DFT results

With GGA-PBE, we obtain for alpha-PbO2-type germanium oxide (100) (Pbcn) (6.5 Å film) (remark: doubtful: it includes the strain energy of another functional's geometry) a γ_surf of 1.40 J/m^2.

With GGA-PBEsol, we obtain for D022 tantalum trialuminide (100) (I4/mmm) (3.8 Å film) a γ_surf of 2.20 J/m^2.

Calculations on orthorhombic silver(I) sulfate (001) (12.3 Å film) with LAK (remark: doubtful: it includes the strain energy of another functional's geometry) yield a γ_surf of 0.56 J/m^2.

With GGA-PBEsol, we obtain for Na3LiS4 (11-20) (P-6m2) (10.8 Å film) a γ_surf of 0.37 J/m^2.

Calculations on HgAg3 (111) (Pm-3m) (9.4 Å film) with GGA-PBE (remark: doubtful: it includes the strain energy of another functional's geometry) yield a γ_surf of 0.46 J/m^2.

With GGA-PBEsol, we obtain for TiNbRu2 (110) (P4/mmm) (8.7 Å film) (remark: doubtful: it includes the strain energy of another functional's geometry) a γ_surf of 2.58 J/m^2.

With PET-OMat-S (machine-learned potential), we obtain for thorium dodecaboride (001) (Fm-3m) (11.3 Å film) a γ_surf of 3.05 J/m^2.

Calculations on the (11-20) surface of Al2GaP2As (P3m1) (7.8 Å film) with SCAN (remark: doubtful: it includes the strain energy of another functional's geometry) yield a γ_surf of 0.93 J/m^2.

Calculations on cesium hexafluoroantimonate (11-20) (R-3) (3.8 Å film) with GGA-PBE (remark: doubtful: it includes the strain energy of another functional's geometry) yield a γ_surf of 0.06 J/m^2.

Calculations on the (0001) surface of hcp Ag (P63/mmc) (4.7 Å film) with PET-MAD-S 1.6 (machine-learned potential) yield a γ_surf of 0.90 J/m^2. Measurements on Ag (Fm-3m) find a mean surface energy of 1.14 J/m² (crystal-vapor).

Calculations on the (001) surface of Ru2Pt (Immm) (4.1 Å film) with LDA (remark: doubtful: it includes the strain energy of another functional's geometry) yield a γ_surf of 3.71 J/m^2.

Calculations on the (110) surface of zinc-blende GaN (F-43m) (4.8 Å film) with GGA-PBE (remark: doubtful: it includes the strain energy of another functional's geometry) yield a γ_surf of 1.88 J/m^2.

Calculations on Al4P2AsSb (010) (Cm) (6.1 Å film) with PET-OMAD-S+D3(BJ) (machine-learned potential) yield a γ_surf of 1.07 J/m^2.

Calculations on TaNb2N3 (10-10) (R32) (8.9 Å film) with GGA-PBE yield a γ_surf of 2.93 J/m^2.

Calculations on wurtzite boron nitride (11-20) (6.4 Å film) with GGA-PBEsol yield a γ_surf of 2.58 J/m^2.

With SevenNet-0 (machine-learned potential), we obtain for L11 PtCu (10-10) (3.9 Å film) a γ_surf of 1.71 J/m^2.

Calculations on ε-indium sulphide (10-11) (8.2 Å film) with WC (remark: doubtful: it includes the strain energy of another functional's geometry) yield a γ_surf of 0.16 J/m^2.

Calculations on Ni2PAs (010) (C2/m) (7.0 Å film) with r²SCAN (remark: doubtful: it includes the strain energy of another functional's geometry) yield a γ_surf of 1.03 J/m^2.

With PET-OMat-S (machine-learned potential), we obtain for ScInN2 (100) (C2/m) (6.8 Å film) a γ_surf of 0.84 J/m^2.

With GGA-PBEsol, we obtain for Au2AgSn (11-20) (P-6m2) (6.3 Å film) a γ_surf of 0.75 J/m^2.

With GGA-PBE, we obtain for CsCl-type ruthenium monosilicide (110) (8.3 Å film) a γ_surf of 1.65 J/m^2.

With GGA-PBEsol, we obtain for the (100) surface of tetragonal BaFe2As2 (I4/mmm) (9.8 Å film) (remark: doubtful) a γ_surf of 1.53 J/m^2.

With LDA, we obtain for zinc-blende mercuric telluride (110) (6.9 Å film) (remark: doubtful: it includes the strain energy of another functional's geometry) a γ_surf of 0.28 J/m^2.

With SevenNet-0 (machine-learned potential), we obtain for Sc2TiSiO7 (010) (Cm) (13.0 Å film) a γ_surf of 1.19 J/m^2.